First-principles data

- half-Heusler CuMgSb (F4̄3m): DFT (PBEsol) electronic density of states near the Fermi level (within about 0.4 eV) 0.141 states/eV per atom
- Zn₅MgSe₂Te₄ (P3m1), neutral antisite Mg on the Se sublattice (Mg_{Se}) (site 2 of 2), 36-atom supercell: r2SCAN meta-GGA (remark: doubtful: the moment doesn't fit the electron count, so bands are partly filled on this k-mesh) net spin magnetization integrated over the cell 1.778 μ_B, largest local magnetic moment (spin contribution) 0.153 μ_B
- AgRb₅As₂ (R3̄m): r2SCAN+rVV10+SOC cell volume per atom 35 Å³ per atom
- diindium pentatelluride (C2/m), two-dimensional crystal, thickness of 2 layers: r2SCAN+D3(BJ)-ATM VBM depth below vacuum 5.1 eV
- K3F2Br (Immm), (100) surface, 8.5 Å film: HSE06 hybrid DFT calculated minimum direct band gap 4.845 eV
- (100) Pd₃Co surface (I4/mmm), film thickness 7.6 Å: DFT (PBEsol) avg. NN distance rNN 2.578 Å, distance between the top and bottom atomic planes of the slab 5.747 Å, shortest interatomic distance 2.544 Å
- PdPt₆Ca₃B₂ (C2/m), neutral Ca-site vacancy (V_{Ca}) (20-fold site), 36-atom supercell: r2SCAN meta-GGA electronic density of states near the Fermi level (within about 0.4 eV) 0.314 states/eV per atom
- Nb₂TaHfC₄ (R3m), O-for-C substitution (O_{C}) (next to 3 Hf and 3 Nb), 1 of 16 replaced: r2SCAN meta-GGA unit-cell edge length a 3.191 Å, unit cell dimension c 31.28 Å, average nearest-neighbor distance at the 6-coordinate dopant site 2.356 Å, relative change in volume per atom 0.002 %
- CdSn₂TeS₂ (Cmcm): HSE06 hybrid DFT E_f -0.3 eV/atom
- Al₃Ru₂ (I4/mmm), Mn-for-Al substitution (Mn_{Al}) (next to 6 Al and 8 Ru), 1 of 15 replaced: r2SCAN meta-GGA substitution energy E_sub 1.0 eV
- VNaCs₂O₄ (P2₁/m), neutral Cs-site vacancy (v_{Cs}) (7-fold site), pure-element reservoirs, 32-atom supercell: r2SCAN meta-GGA ΔEf 4.8 eV
- CdPb₃SSe₃, neutral antisite Pb on the Cd sublattice (Pb_{Cd}) in a sheet, 32-atom supercell: HSE06 hybrid DFT (remark: doubtful) EA 3.1 eV
- PtNi₂CuTi₈ (I4/mmm): DFT (PBEsol) electronic density of states near the Fermi level (within about 0.4 eV) 0.824 states/eV per atom, GH 63.34 GPa, Young's modulus E in the Hill approximation 167.3 GPa, highest zone-center phonon frequency of the computed cell 324.2 1/cm, enthalpy of mixing ΔH_mix from the P4/mmm end members Ti₄NiPt and Ti₄CuNi -5.884 meV atom⁻¹, Poisson's ratio (Voigt–Reuss–Hill average) 0.321
- corundum-type gallia, H-for-O substitution (H_{O}), 1 of 24 replaced: r2SCAN meta-GGA substitution energy E_sub 6.0 eV
- Ca₃SeC₃ (P6̄m2): DFT (PBEsol) harmonic mean of the directional hole effective masses 0.590 m_e, GH 30.98 GPa, Young's modulus E in the Hill approximation 79.93 GPa, second-order elastic constant C11 113.7 GPa, second-order elastic constant C12 64.16 GPa
- (100) Sn₄FeMn surface (I422), film thickness 6.5 Å: DFT (PBEsol) workfunction 4.2 eV
- AlCu₃Nb₂ (P6₃/mmc), Hf-for-Nb substitution (Hf_{Nb}), 1 of 12 replaced: r2SCAN meta-GGA (remark: doubtful: two programs disagree under PBEsol) net spin magnetization integrated over the cell 11.05 μ_B
- ZnHg₃CdTe₅ (Cm), neutral Te-site vacancy (V_{Te}) (site 4 of 5), pure-element reservoirs, 30-atom supercell: r2SCAN+SOC (remark: doubtful: it includes the strain energy of another functional's geometry) ΔEf 2.8 eV
- manganese diboride (P6/mmm): DFT (PBEsol) (remark: not the ground state) unit-cell edge length a 2.970 Å, unit cell dimension c 2.878 Å [experiment: a = 3.008 Å (C32)]
- Au₄Fe, (101)-cut slab, t_film ≈ 8 Å, surface ∥ parent {551}_cubic, outermost Au → Ag: r2SCAN meta-GGA magnetic moment 0.6 μB per atom
- Y₂TeSe (R3m): rVV10 (remark: doubtful) electronic density of states near the Fermi level (within about 0.4 eV) 0.377 states/eV per atom
- (110) IrTi₃ surface (Fm3̄m), film thickness 11.0 Å: rev-vdW-DF2 workfunction 4.4 eV
- Mg₂SeTe (R3m), neutral Te-site vacancy (V_{Te}), pure-element reservoirs, 52-atom supercell: r2SCAN meta-GGA ΔEf 3.6 eV
- Ca₄Sr₃ (I4/mmm), neutral Ca-site vacancy (V_{Ca}) (next to 8 Ca and 6 Sr), 35-atom supercell, Ca-rich conditions: r2SCAN+rVV10 ΔEf 0.9 eV